- bare (1-102) surface of α-Al₂O₃, ordered monolayer of the sulfonic acid C10H5F17O3S (R-SO3H → RSO3* + H*, R = 1H,1H,2H,2H-perfluorodecyl, H* on a surface anion), areal density 2.05 nm⁻², 1-molecule supercell: rev-vdW-DF2 (remark: this kind of calculation missed its lab check; such changes were mostly too negative) work function shift ΔΦ on coating (vacuum-level step, excluding band bending) 0.07 eV
- (111) face of bare aluminum, ordered monolayer of the sulfonic acid C8H18O3S (R-SO3H → RSO3* + ½ H2, R = octyl), areal density 3.63 nm⁻², 1-molecule supercell: rev-vdW-DF2 (remark: not checked against measurements; a thicker slab binds a little more weakly) monolayer formation energy per molecule from the uncoated substrate and the vapor (negative values favorable) -2.75 eV, ΔE_rxn per unit area (vs uncoated surface + gas, negative if exothermic) -10.0 eV/nm²